Relaxed structures from a DFT study of the gas-phase protolysis WBr3I2 + HI → WBr2I3 + HBr

They can include metastable forms and fragments. Learned potentials proposed many of the starting structures.

A free molecule (3 Br, 2 I and 1 W atoms, doublet), relaxed in ωB97X-D3(BJ):
6
pbc="F F F"
W -0.079 -0.007 0.045
Br -2.115 -0.207 1.207
Br -0.024 -2.344 -0.639
Br 0.194 2.361 0.541
I 2.13 -0.421 1.294
I -0.106 0.618 -2.448

A free molecule (2 Br, 3 I and 1 W atoms, doublet), relaxed in ωB97X-D3(BJ):
6
pbc="F F F"
W -0.064 -0.083 0.022
Br 1.19 -1.646 -1.364
Br -1.682 -1.608 0.761
I -0.959 2.009 1.295
I 2.077 0.126 1.449
I -0.562 1.202 -2.162
